Task: estimate the HSE06//r²SCAN+rVV10 result for the reaction HF(g) → HF(surface, split or whole) on initially bare Si0.5Ge0.5(100), with buckled dimers (p(2×2)), after adsorbing 3.3 HF per nm² (1.23 nm² cell) (remark: r2SCAN+rVV10 missed its lab check on metals; one random arrangement of the alloy).
Answer: mean reaction energy (from zero up to this coverage) -2.54 eV and mean reaction energy (from 1.6 per nm² up to this coverage) -2.59 eV

Q: What does rev-vdW-DF2 give for RuO4 adsorbed on Ru(0001) precovered with 7.9 NH per nm² (1.02 nm² cell) (remark: the layer rearranges into a higher form than its reference, and a lower one may exist; an adsorbed state may be short-lived)?
A: The shortest bond from adsorbate Ru to surface Ru is 2.46 Å, the shortest bond from adsorbate O to surface Ru is 1.99 Å and the longest Ru-O bond length within the adsorbate is 2.04 Å.

Q: What does harmonic transition-state theory on r²SCAN+rVV10//rev-vdW-DF2 give for the surface reaction AlH<sub>3</sub>Cl(ads) + ScCl<sub>2</sub>(ads) → AlH<sub>2</sub>Cl(ads) + ScHCl<sub>2</sub>(ads) on Al/Sc-terminated Al<sub>3</sub>Sc(111) (remark: the same calculation in rev-vdW-DF2 missed its lab check on barriers; the barrier may be too low, as DFT didn't follow the whole path)?
A: The log10 of the backward rate constant in s⁻¹ (300 °C, per site at unit coverages) is 9.6.

Task: estimate the LDA result for Ti-substituted Pca2₁ HfO<sub>2</sub>, 12.5% of cation sites (one Hf<sub>28</sub>Ti<sub>4</sub>O<sub>64</sub> quasi-random supercell as a single-domain (111) film, equibiaxial strain of +2%, Voigt axes set with 1 on the long axis and 3 on the polarization vector counted from the fluorite structure) (remark: not checked against measurements).
Answer: elastic constant C44 81 GPa, elastic constant C55 62 GPa and elastic constant C66 117 GPa

Q: What does PBEsol ΔSCF on r²SCAN+rVV10 geometries give for a C atom (in a molecule with no bond to the surface; bonded to 3 H and C) of intact adsorbed BuPO3H2 on α-cristobalite SiO<sub>2</sub>(101) slab with single (Q3) silanols at a coverage of 4.9 nm⁻² (θ = 0.61 nm⁻²) (remark: not checked against measurements)?
A: The core-level C 1s binding-energy shift (relative to C bonded to 3 H and C in gaseous BuPO3H2) is -0.31 eV.

Q: What does r²SCAN-D4//PBE0-D3(BJ) give for the gas-phase reaction SiCl3CH3 → SiCl2CH2 + HCl?
A: The reaction enthalpy at 298 K is 343.3 kJ/mol.

Q: What does r²SCAN+rVV10 give for Re lattice-matched in-plane to an Al(100) substrate (remark: this method missed its lab check on wetting)?
A: The energy per atom to add monolayer 1 from the unstrained bulk metal (negative if it wets) is 1.65 eV, the energy per atom to add monolayer 2 from the unstrained bulk metal is -0.37 eV, the energy per atom to add monolayer 3 from the unstrained bulk metal is 0.26 eV, the change in surface energy from the first monolayer, against the bulk metal is 3.32 J/m², the binding energy per atom of the first monolayer against free atoms (positive if bound) is 6.31 eV and the energy per atom to bury the first monolayer under the substrate's top layer is -1.36 eV.

Q: What does HSE06 give for orthorhombic V<sub>3</sub>GeC [Cmcm] (structure optimized with r2SCAN, axes chosen so that b > c > a)?
A: The product ρλ of resistivity and mean free path (constant mean free path, along a) is 23.8 ×10⁻¹⁶ Ω m², the product ρλ of resistivity and mean free path (constant mean free path, along b) is 20.1 ×10⁻¹⁶ Ω m², the product ρλ of resistivity and mean free path (constant mean free path, along c) is 10.0 ×10⁻¹⁶ Ω m² and the product ρλ of resistivity and mean free path (constant mean free path, from the conductivity's mean over directions) is 15.7 ×10⁻¹⁶ Ω m².

Q: What does RPBE//r²SCAN+rVV10 give for the reaction RuCpEt(CO)2 → Ru(C5H5)(CO)2* + Et* (RuCpEt(CO)2 = dicarbonyl(cyclopentadienyl)(ethyl)ruthenium) on W(110) (clean surface) (surface cell area 1.13 nm²) (remark: not checked against measurements)?
A: The reaction energy (from the separated reactants to the adsorbed products, with the surface annealed) is -2.52 eV.

Task: estimate the rev-vdW-DF2 result for an ordered monolayer of the carboxylic acid C9H18O2 (R-COOH → RCOO* + ½ H2, R = octyl) on adsorbate-free Au(111) surface (remark: this kind of calculation missed its lab check; without the herringbone reconstruction).
Answer: packing density with the lowest energy per molecule (out of 3.92, 4.58 and 5.49) 5.49 molecules/nm²

Q: What does optB88-vdW on rev-vdW-DF2 geometries give for an ordered monolayer of the carboxylic acid C13H10O2 (R-COOH → RCOO* + H*, R = biphenyl-4-yl, H* on a surface anion) on pristine m-HfO<sub>2</sub>(-111) (remark: not checked against measurements; a small difference, which magnifies errors)?
A: The reaction energy per added molecule (on going from 2.29 to 4.58 per nm², negative if favourable) is -2.8 eV.

Task: estimate the r²SCAN+rVV10 result for a pseudomorphic Ta film on monolayer WS<sub>2</sub> (remark: this method missed its lab check on wetting).
Answer: energy per atom to add monolayer 1 from the unstrained bulk metal (negative if it wets) 2.28 eV, energy per atom to add monolayer 2 from the unstrained bulk metal -0.03 eV, energy per atom to add monolayer 3 from the unstrained bulk metal 0.15 eV, change in surface energy from the first monolayer, against the bulk metal 4.19 J/m² and binding energy per atom of the first monolayer against free atoms (positive if bound) 6.03 eV

Task: estimate the HSE06 on r²SCAN geometries result for an O atom (neighbours Ga at 1.86 Å (which has 4 O), Zn at 2.10 Å (4 O), Zn at 2.19 Å (4 O), In at 2.19 Å (5 O); 2.37 Å from the defect) at an O vacancy (charge 0; the missing O was bonded to 2 In, 1 Ga and 1 Zn; nearest metals In at 1.9 Å, In at 2.2 Å, Ga at 2.4 Å, Zn at 3.0 Å and Zn at 3.4 Å) in amorphous multicomponent oxide with In, Ga and Zn cations in a mole ratio of 2:1:3 (remark: such values missed their lab check; a learned potential made the glass; includes a lasting rearrangement of the glass).
Answer: quadrupole coupling C_Q of ¹⁷O -2.03 MHz and field-gradient asymmetry η 0.69

Q: What does ωB97M-V//ωB97X-D3(BJ) give for SiCl(NH<sub>3</sub>)(g) dissociating to SiCl(g) and NH<sub>3</sub>(g) (remark: not checked against measurements)?
A: The bond dissociation energy at 0 K is 0.83 eV.

Q: What does HSE06 give for t-phase HfO<sub>2</sub> (space group P42/nmc) with 6.25 cation% Al and 6.25 cation% Ta (0 GPa, Hf<sub>28</sub>Al<sub>2</sub>Ta<sub>2</sub>O<sub>64</sub> quasirandom supercell, single configuration) (remark: not checked against measurements; the tetragonal cell is distorted, and is tetragonal only on average)?
A: The theoretical band gap (counting any defect levels) is 5.5 eV.

Task: estimate the optB88-vdW//rev-vdW-DF2 result for the surface step TaCl<sub>2</sub>* + H* ⟶ TaCl* + HCl* on TaSi<sub>2</sub>(10-12) terminated by Si (remark: this method puts whole depositions too far uphill).
Answer: reaction energy (each species adsorbed separately) 1.33 eV